DFT results

compound  symmetry  case  functional  remark  surface formation energy [J/m2]
AlTa4Si  I422  (1 0 0) surface plane, d_slab = 6.2 Å  SOGGA  doubtful: it includes the strain energy of another functional's geometry  3.3
TiFe2Ga  Fm-3m  (110) surface, 6.1 Å film  LDA  -  2.7
CoPd2  I4/mmm  (001) surface, 5.5 Å film  r²SCAN+rVV10  doubtful: it includes the strain energy of another functional's geometry  1.7
AgPd8  I4/mmm  (1 0 0) surface plane, d_slab = 8.3 Å  EAM (force field)  -  1.8
Y2NiSi2  C2/m  (010) surface, 8.3 Å film  SevenNet-l3i5 (machine-learned potential)  -  1.3
Ti5As2S  Pbam  (1 0 0) surface plane, d_slab = 10.2 Å  r²SCAN+rVV10  doubtful: it includes the strain energy of another functional's geometry  2.2
AuNa3O2  P42/mnm  (1 0 0) surface plane, d_slab = 4.8 Å  MACE-MPA-0 (machine-learned potential)  -  0.5
RbSnCl3 (rubidium tin trichloride)  Amm2  (0 1 0) surface plane, d_slab = 7.6 Å  PBEsol+D3  doubtful: it includes the strain energy of another functional's geometry  0.1
ScAl2Si  I-4m2  (100) surface, 9.7 Å film  r²SCAN+D3(BJ)  -  1.6
ZnCa4Sr3  P4/mmm  (1 1 0) surface plane, d_slab = 5.5 Å  r2SCAN  -  0.4
Mo2WTaC4  P3m1  (11-20) surface plane, d_slab = 4.4 Å  vdW-DF3-opt2  doubtful: it includes the strain energy of another functional's geometry  3.7
SnZrHf  P-62m  (10-10) surface plane, d_slab = 13.3 Å  r²SCAN+SOC  doubtful: it includes the strain energy of another functional's geometry  1.9